Simulation summary

r²SCAN+rVV10 run on In₂₄GeBi₂₂Te (P4̄m2) finished: mean atomic volume = 37 Å³ per atom
r²SCAN+U run on wurtzite BeO (P63mc) finished: ρ = 3.03 g cm⁻³; vs measured: density 3.01 g/cm³ (α)
DFT (r2SCAN) run on Co3Be2Al (P-3m1), (01-11) surface, no spin finished: E_surf = 2.9 J/m²
DFT (r2SCAN) run on K2AgSbO4 (P4/mmm), (110) surface (remark: may be polar) finished: E_surf = 1.2 J/m²
DFT (r2SCAN) run on Mg₆HfO₈ (Fm3̄m) finished: shear modulus = 100 GPa, Young's modulus E = 241 GPa
HSE06+D3 run on magnesium telluride (Cmcm) finished: formation energy from the elements = -0.8 eV atom⁻¹; vs measured: MgTe (wurtzite (B4), P63mc): formation enthalpy -208 kJ/mol (298 K)
HSEsol run on Li₂SrBr₄ (P4₁22) finished: theoretical lowest direct bandgap = 5.75 eV, ρ = 3.54 g cm⁻³, energy above the convex hull of competing phases = 39 meV atom⁻¹
DFT (r2SCAN) run on Co₃Ir₄ (P6₃/m) finished: max. atomic moment = 2.04 μB, magnetisation μ0M = 0.85 T, magnitude of the spin polarisation P at the Fermi energy = 3 %, energy of the lowest non-ferromagnetic order relative to the ferromagnetic state = 24 meV per magnetic atom
DFT (r2SCAN) run on Ir₂CuGa₃ (C2) finished: shear modulus = 57 GPa, Young's modulus E = 155 GPa
DFT (r2SCAN) run on YTa7O19 (P-6c2) finished: formation energy from the elements = -3.2 eV atom⁻¹
r²SCAN+rVV10 run on zinc antimony nitride (C2/m), (101̄)-oriented surface finished: E_surf = 1.1 J/m²
DFT (r2SCAN) run on MnTi₂O₄ (Pnnm), (120)-oriented surface (remark: may be polar) finished: E_surf = 1.4 J/m²
HSE06+D3 run on luzonite-type In₃GaAs₄ (P4̄3m) finished: mean atomic volume = 26 Å³ per atom
hybrid DFT (HSE06) run on YAgHfSe4 (P4122) finished: mean atomic volume = 27 Å³ per atom
DFT (r2SCAN) run on trititanium tetranitride (C2/m) finished: theoretical lowest direct bandgap = 0.68 eV
r²SCAN+rVV10 run on LiBa₂ScSi₂ (P4̄m2), (001)-oriented surface finished: E_surf = 0.4 J/m²